amorphous In-Ga-Zn oxide (In:Ga:Zn = 1:2:1), O atom (neighbours Ga at 1.89 Å (which has 4 O), Ga at 1.94 Å (5 O), Ga at 1.95 Å (4 O); 3.29 Å from the defect) at an O vacancy (charge +2; the missing O was bonded to 1 In and 2 Ga; nearest metals Ga at 2.1 Å, Ga at 2.3 Å, In at 3.2 Å, In at 3.4 Å and Ga at 3.5 Å) by r²SCAN with half a core hole (remark: such values missed their lab check; a learned potential made the glass; the structure isn't a minimum in HSE06; includes a lasting rearrangement of the glass) → shift of the onset of the O K-edge absorption (relative to the same atom without the defect) 0.23 eV, shift of the centroid of the O K-edge absorption (relative to the same atom without the defect) 0.08 eV
reaction SiH3CH3* → CH3* + SiH3* on Si-terminated MnP-type RhSi(011) (axes b < a < c) precovered with 20.2 Rh per nm², slab area 1.58 × 10⁻¹⁴ cm² per cell by RPBE//rev-vdW-DF2 (remark: not checked against measurements; it may split as it lands) → reaction energy (each species adsorbed separately) -1.42 eV
Os (osmium) (P6₃/mmc, No. 194), under (0001)[21̄1̄0] shear, all other stress components relaxed by r²SCAN → volume change (at 1.4% shear strain) 0.0 %, volume change (at 3.5% shear strain) 0.1 %, volume change (at 7% shear strain) 0.3 %
the gas-phase protolysis InF3 + (CH3)2NNH2 → In(CH3N(CH3)NH)F2 + HF by PBE0-D3(BJ)//ωB97X-D3(BJ) → reaction enthalpy at 298 K 3.9 kJ/mol